{"formula": "defect complex of an oxygen vacancy and an added fluorine atom near the a-Al2O3/a-InGaZnO4 heterointerface", "case": "0.2 Å into the amorphous InGaZnO4 from interface 1", "xc": "HSE", "remark": "one site in one model; a lower structure may be missing; not checked against measurements", "binding energy versus interstitial F 6.3 Å into amorphous InGaZnO4, positive if bound, p-type limit with EF at the a-InGaZnO4 VBM [eV]": 1.74}